First-principles data

Compound; Space group; Case; Theory; Remark; Result
CaB4O7; Pmn21; F on O's site, site 2a at 0 0.78 0.6; HSE; further charges may be stable; "transition level above valence band (+1/-1) 5.72 eV; transition level below conduction band (+1/-1) 2.87 eV"
hexagonal lanthana; -; nitrogen-nitrogen pair (N_{O}–N_{O}); r²SCAN; a level of N_O–N_O may be missing; "lowest energy found relative to the nearest pair (charge -2, 3.94 Å apart) -0.02 eV; lowest energy found relative to the nearest pair (charge -2, 4.89 Å apart) -0.06 eV"